Calculated properties

With PBEsol, we obtain for monoclinic MgCdZn$_{2}$Se$_{3}$S (Cm) a longitudinal speed of sound in a polycrystal of 4.320 km/s, a transverse speed of sound in a polycrystal of 2.129 km/s and an elastic Debye temperature of 247.5 K.
Calculations on InAlGa2P2Bi2 (Amm2, No. 38) with PBEsol yield a longitudinal speed of sound in a polycrystal of 3.884 km/s, a transverse speed of sound in a polycrystal of 2.086 km/s and an elastic Debye temperature of 231.7 K.
Calculations on cubic IrSb$_{2}$ (Fm$\bar{3}$m) with MACE-MPA-0 (machine-learned potential) yield a longitudinal speed of sound in a polycrystal of 3.897 km/s, a transverse speed of sound in a polycrystal of 1.832 km/s and an elastic Debye temperature of 216.9 K.
With PET-OMat-S (machine-learned potential), we obtain for cubic Rh$_{7}$In (Fm$\bar{3}$m) a longitudinal speed of sound in a polycrystal of 5.603 km/s, a transverse speed of sound in a polycrystal of 3.089 km/s and an elastic Debye temperature of 418.4 K.
Calculations on B3 MgSe with PBEsol yield a longitudinal speed of sound in a polycrystal of 4.545 km/s, a transverse speed of sound in a polycrystal of 2.139 km/s and an elastic Debye temperature of 241.5 K.
Calculations on monoclinic Pd$_{6}$Ag$_{3}$AuSn$_{2}$ (Cm) with PBEsol yield a longitudinal speed of sound in a polycrystal of 4.310 km/s, a transverse speed of sound in a polycrystal of 2.024 km/s and an elastic Debye temperature of 268.7 K.
Calculations on monoclinic Cd$_{2}$Mg$_{2}$HgZnS$_{6}$ (Cm) with PBEsol yield a longitudinal speed of sound in a polycrystal of 4.447 km/s, a transverse speed of sound in a polycrystal of 2.074 km/s and an elastic Debye temperature of 244.2 K.
With PBEsol, we obtain for orthorhombic Fr$_{2}$CuAgTiTe$_{4}$ (C222) a longitudinal speed of sound in a polycrystal of 2.572 km/s, a transverse speed of sound in a polycrystal of 1.479 km/s and an elastic Debye temperature of 151.7 K.
With PBEsol, we obtain for monoclinic TiNbGe$_{2}$Si$_{2}$ (C2) a longitudinal speed of sound in a polycrystal of 6.973 km/s, a transverse speed of sound in a polycrystal of 4.262 km/s and an elastic Debye temperature of 569.6 K.
Calculations on cubic MnCoNiZn (F$\bar{4}$3m) with PET-OMat-S (machine-learned potential) yield a longitudinal speed of sound in a polycrystal of 5.617 km/s, a transverse speed of sound in a polycrystal of 3.069 km/s and an elastic Debye temperature of 447.9 K.
With EAM (force field), we obtain for L12 Pd$_{3}$Cu a longitudinal speed of sound in a polycrystal of 4.662 km/s, a transverse speed of sound in a polycrystal of 2.120 km/s and an elastic Debye temperature of 294.5 K.
Calculations on monoclinic SrCa$_{2}$PbTe$_{2}$Se$_{2}$ (P2/m) with PBEsol yield a longitudinal speed of sound in a polycrystal of 3.814 km/s, a transverse speed of sound in a polycrystal of 2.183 km/s and an elastic Debye temperature of 231.4 K.
With PBEsol, we obtain for tetragonal MgCdSi$_{2}$P$_{4}$ (I$\bar{4}$) a longitudinal speed of sound in a polycrystal of 6.359 km/s, a transverse speed of sound in a polycrystal of 3.386 km/s and an elastic Debye temperature of 409.5 K.
With PET-MAD-S 1.6 (machine-learned potential), we obtain for cubic Mo$_{6}$SiAs (Pm$\bar{3}$) a longitudinal speed of sound in a polycrystal of 6.384 km/s, a transverse speed of sound in a polycrystal of 3.657 km/s and an elastic Debye temperature of 492.3 K.
With PBEsol, we obtain for orthorhombic LuRu$_{2}$RhB$_{2}$ (Cmmm) a longitudinal speed of sound in a polycrystal of 6.064 km/s, a transverse speed of sound in a polycrystal of 3.312 km/s and an elastic Debye temperature of 471.9 K.
With PBEsol, we obtain for Mg3Sc6Hf2Ti (Cmmm) (remark: doubtful: it relaxed to a cell whose proportions differ from the given one's by over 8%) a longitudinal speed of sound in a polycrystal of 4.790 km/s, a transverse speed of sound in a polycrystal of 2.703 km/s and an elastic Debye temperature of 318.7 K.
Calculations on rock-salt ScS (Fm$\bar{3}$m) with PET-OMAD-S (machine-learned potential) yield a longitudinal speed of sound in a polycrystal of 6.976 km/s, a transverse speed of sound in a polycrystal of 3.941 km/s and an elastic Debye temperature of 507.3 K.
Calculations on Mo6GaSb (Pm-3) with PET-OMat-S (machine-learned potential) yield a longitudinal speed of sound in a polycrystal of 6.084 km/s, a transverse speed of sound in a polycrystal of 3.318 km/s and an elastic Debye temperature of 437.7 K.
Calculations on tetragonal Mg$_{2}$CdHgSe$_{4}$ (I$\bar{4}$) with HISS+SOC yield a longitudinal speed of sound in a polycrystal of 3.858 km/s, a transverse speed of sound in a polycrystal of 1.858 km/s and an elastic Debye temperature of 206.6 K.
Calculations on monoclinic SnSi$_{4}$GeC$_{4}$ (Cm) with PET-MAD-S 1.6 (machine-learned potential) yield a longitudinal speed of sound in a polycrystal of 8.505 km/s, a transverse speed of sound in a polycrystal of 5.182 km/s and an elastic Debye temperature of 723.9 K.
With PBEsol, we obtain for orthorhombic Ga$_{2}$AlPSb$_{2}$ (Imm2) a longitudinal speed of sound in a polycrystal of 4.784 km/s, a transverse speed of sound in a polycrystal of 2.734 km/s and an elastic Debye temperature of 307.1 K.
Calculations on tetragonal HfTi$_{5}$Fe$_{4}$Ni$_{2}$ (I4/mmm) with PBEsol yield a longitudinal speed of sound in a polycrystal of 5.906 km/s, a transverse speed of sound in a polycrystal of 2.866 km/s and an elastic Debye temperature of 407.1 K.
Calculations on cubic BaCa$_{3}$Pd (Pm$\bar{3}$m) with PET-OMat-S (machine-learned potential) yield a longitudinal speed of sound in a polycrystal of 3.560 km/s, a transverse speed of sound in a polycrystal of 1.986 km/s and an elastic Debye temperature of 193.9 K.
Calculations on Mo7Ir (Pm-3) with PET-MAD-S 1.6 (machine-learned potential) yield a longitudinal speed of sound in a polycrystal of 5.485 km/s, a transverse speed of sound in a polycrystal of 2.926 km/s and an elastic Debye temperature of 389.9 K.
Calculations on InGaAl3Sb5 (Imm2) with PBEsol yield a longitudinal speed of sound in a polycrystal of 4.258 km/s, a transverse speed of sound in a polycrystal of 2.382 km/s and an elastic Debye temperature of 253.9 K.
Calculations on MgZr3N (Pm-3m) with MACE-MPA-0 (machine-learned potential) yield a longitudinal speed of sound in a polycrystal of 6.103 km/s, a transverse speed of sound in a polycrystal of 3.382 km/s and an elastic Debye temperature of 423.9 K.
With HISS, we obtain for orthorhombic SrSiAsP (I2$_{1}$2$_{1}$2$_{1}$) a longitudinal speed of sound in a polycrystal of 4.846 km/s, a transverse speed of sound in a polycrystal of 2.519 km/s and an elastic Debye temperature of 290.8 K.
With PET-MAD-S 1.6 (machine-learned potential), we obtain for cubic V$_{3}$P (Pm$\bar{3}$n) a longitudinal speed of sound in a polycrystal of 7.179 km/s, a transverse speed of sound in a polycrystal of 4.124 km/s and an elastic Debye temperature of 594.0 K.
With PBEsol, we obtain for orthorhombic LaRuNi (Imma) a longitudinal speed of sound in a polycrystal of 4.367 km/s, a transverse speed of sound in a polycrystal of 1.911 km/s and an elastic Debye temperature of 249.8 K.
Calculations on cubic ZrMnCoGe (F$\bar{4}$3m) with PET-OMat-S (machine-learned potential) yield a longitudinal speed of sound in a polycrystal of 6.010 km/s, a transverse speed of sound in a polycrystal of 3.236 km/s and an elastic Debye temperature of 449.3 K.
Calculations on monoclinic Sn$_{2}$Si$_{8}$GeC (Cm) with PET-OMat-S (machine-learned potential) yield a longitudinal speed of sound in a polycrystal of 6.373 km/s, a transverse speed of sound in a polycrystal of 3.729 km/s and an elastic Debye temperature of 446.4 K.
Calculations on orthorhombic SiO$_{2}$ (C222$_{1}$) (external pressure of 6 GPa) with PBEsol (remark: doubtful: two programs disagree under PBEsol) yield a longitudinal speed of sound in a polycrystal of 5.349 km/s, a transverse speed of sound in a polycrystal of 2.840 km/s and an elastic Debye temperature of 408.2 K. When SiO2 (alpha-quartz, P3121) at ambient pressure is measured, the Debye temperature is 572 K (single crystal, 298 K, from elastic constants). When SiO2 (amorphous, fused quartz) at ambient pressure is measured, the longitudinal speed of sound is 5.96 km/s (isotropic glass) and the transverse speed of sound is 3764 m/s.